LaBiSe [P4/nmm] was studied in r2SCAN+rVV10, where its lowest plasmon equals 10.92 eV, its daylight through a 10 nm film equals 47 % and its width of hyperbolic range equals 1.52 eV.

Mg₄P₆N₁₂Te [I4̄3m] (at 600 K) was studied in r²SCAN, where its four phonon percent of heat carrying phonons scattering equals 8 and its tunnelling percent of conductivity equals 6.

Within r2SCAN with spin–orbit coupling, ScTi₃Co₄ [P4/mmm] is found to have a magnetic anisotropy constant of -0.034 MJ/m³ and a magnetic anisotropy energy of -0.0059 meV per magnetic atom.

Within r2SCAN with spin–orbit coupling, TeSe₂ [P3̄m1] (remark: The undoped crystal's own electrons and holes change the coefficient by 10 μV/K or more up to 10¹⁹ per cm³ at 300 K, up to 10²⁰ at 600 K and up to 10²⁰ at 900 K, and the second set's often at heavier doping and lower temperature too. Those values hang on the gap, and on giving electrons and holes the same relaxation time. r2SCAN usually makes a gap too narrow. HSE06 gives these bands a gap of 0.15 eV) is found to have a undoped Seebeck coefficient (300 K) of 6 μV/K.

Ir-193 Mossbauer data on V₃Ru₃Ir₂ [Pmmm] was studied in r²SCAN, where its quadrupole splitting (Ir) equals -1.00 mm/s, its field gradient Vzz (Ir) equals -6.05 ×10²¹ V/m² and its field gradient's asymmetry (Ir) equals 0.68.

Within r2SCAN with spin–orbit coupling, CaMnPd6 [P4/mmm] is found to have an orbital moments (spins along c, Mn) of 0.013 μB and an orbital moments (spins along a, Mn) of 0.013 μB.

CaCrSi4O10 [P4/ncc] (at 300 K) was studied in r2SCAN+U, where its frequency below which heat is carried (50%) equals 101 cm-1.

Fe_Mg in ordered Mg₀.₅Hg₀.₅O [R3̄m] (in equilibrium with the phases into which the crystal would decompose) was studied in r2SCAN with HSE06 band edges, where its formation energy with Fermi level at valence band top (charge +3) equals -2.16 eV, its formation energy with Fermi level at valence band top (charge +2) equals -2.17 eV, its formation energy with Fermi level at valence band top (charge +1) equals -1.56 eV and its formation energy with Fermi level at valence band top (charge 0) equals 1.20 eV.

Mg₂FeO₃ [P1̄] was studied in r²SCAN, where its Neel temperature equals 159 K, its mean field temperature equals 323 K, its Curie Weiss temperature equals 37 K, its magnon bandwidth equals 66 meV, its fastest magnon speed equals 13 km/s and its slowest magnon speed equals 1.3 km/s.

Fe₁₄NiRh [Cmmm] was studied in r2SCAN with spin–orbit coupling, where its orbital moments (spins along a, Rh) equals 0.051 μB and its orbital moments (spins along b, Rh) equals 0.051 μB.

YFe₂Al [Pmma] was studied in r2SCAN with spin–orbit coupling, where its orbital moments (spins along c, Al) equals -0.001 μB, its orbital moments (spins along a, Y) equals -0.004 μB and its orbital moments (spins along a, Al) equals -0.003 μB.

Within r²SCAN, the F_O–N_O pair in low quartz (silica) (remark: F_O–N_O(0) is lower with its parts further apart) is found to have a binding energy (positive if they attract) (F_O(+1) + N_O(-1) → F_O–N_O(0)) of 1.57 eV.

Sb(0001) on In2O3(0001) (corundum structure) was studied in r2SCAN+rVV10 (remark: this method failed a lab check: a work of adhesion's change between two substrates), where its work of separation equals 0.52 J/m², its work of adhesion (at most twice the metal's surface energy) equals 0.45 J/m² and its contact angle equals 0 degrees.

KRuBr5 [P-1] was studied in r2SCAN+rVV10, where its field gradient's asymmetry (K) equals 0.27.

Ir-193 Mossbauer data on La₂Rh₃IrGa₄ [P4̄m2] was studied in r²SCAN, where its quadrupole splitting (Ir) equals 4.04 mm/s, its field gradient Vzz (Ir) equals 26.2 ×10²¹ V/m² and its field gradient's asymmetry (Ir) equals 0.00.

Y2Au6Al3 [R-3c] was studied in r²SCAN, where its field gradient Vzz (Au) equals 9.87 ×10²¹ V/m², its field gradient's asymmetry (Au) equals 0.73, its quadrupole coupling size (Au) equals 130 MHz and its highest NQR line (Au) equals 70.8 MHz.